First-principles data

Within r2SCAN ΔSCF on HSE06 geometries, a Si atom (bonded to 3 O at 1.62 to 1.64 Å and 1 Si at 2.43 Å; 1.8 Å from the defect's centre; 0.6 Å into the Si from the interface) at a Si vacancy (charge +1; spin moment 1 μB; 1.0 Å into the Si from the interface) in a stack of Si(110)–SiO2 interface (remark: atoms' shifts narrowly missed their lab check; one small model of the interface; the mean of any spin-split line; atoms move off their sites; the frozen core made Si's shifts 12% too large in test molecules) is found to have a Si 2p XPS chemical shift from the mean binding energy inside the defect-free silicon of 3.18 eV.
A Si atom (bonded to 4 C at 1.79 to 1.92 Å; 1.8 Å from the defect's centre; 1.4 Å into the 4H-SiC from the interface at the C face (000-1) of 4H-SiC) at a C dangling bond (backed by three Si) (charge -1; 0.8 Å into the 4H-SiC from the interface at the C face (000-1) of 4H-SiC) in a stack of SiO2 on the (0001) and (000-1) surfaces of 4H-SiC was studied in HSE06 ΔSCF (remark: atoms' shifts narrowly missed their lab check; one small model of the interface; the frozen core made Si's shifts 12% too large in test molecules), where its Si 2p chemical shift relative to the same atom in the absence of the defect equals -1.00 eV.